Calculated properties

The reaction O-[C3H9Si]* + Hf(NMe2)4 → O-Hf(NMe2)3* + [C3H9Si]NMe2 (Hf(NMe2)4 = tetrakis(dimethylamido)hafnium) at a full inhibitor layer of (dimethylamino)trimethylsilane (bound by SiMe3(NMe2) + H* → SiC3H9* + C2H7N; 0.7 per nm²) on methylated amorphous SiO2 with 2.8 Si-CH3/nm² and 1.4 OH/nm² (model of SiOCH) (in-plane cell area 1.45 nm²) was studied in r²SCAN+rVV10 (remark: an unconfirmed saddle; one patch of a glass that a learned potential made; the slab may have a lower form), where its Bader charge of the reacting O atom at the transition state equals -1.68 e, its Bader charge of the reacting Si atom at the transition state equals 3.01 e, its Bader charge of the reacting Hf atom at the transition state equals 2.42 e and its Bader charge of the reacting N atom at the transition state equals -1.26 e.
The reaction O-H* + Mo(MeCp)(CO)2(NO) → O-Mo(CO)2(NO)* + MeCpH (Mo(MeCp)(CO)2(NO) = dicarbonyl(methylcyclopentadienyl)(nitrosyl)molybdenum) at a full inhibitor layer of acetylacetone (enol) (bound by Hacac + OH* → C5H7O2* + H2O; 3.6 per nm²), less one molecule per cell, on a-Al2O3 (7.2 OH/nm²) (in-plane cell area 1.11 nm²) was studied in r²SCAN+rVV10 (remark: one patch of a glass that a learned potential made; the slab has a lower form), where its Bader charge of the reacting O atom at the transition state equals -1.35 e, its Bader charge of the reacting H atom at the transition state equals 0.39 e, its Bader charge of the reacting Mo atom at the transition state equals 1.76 e and its Bader charge of the reacting C atom at the transition state equals -0.20 e.